Calculated properties

According to DD-PBE0 on HSE06 geometries, Ca on Zr's site next to Si on Zr's site in monoclinic ZrO2 in P21/c (charge -1, spin 1/2, about C1 symmetry, nucleus: Zr with 7 O at 2.07 to 2.28 Å, 2.18 Å from the atom with the most spin) (remark: this charge is never the stable one; the isotropic part lacks core polarization) has a Zr-91 spin-dipolar hyperfine constant A_dip (A∥ = A_iso + 2A_dip) of -1.93 MHz.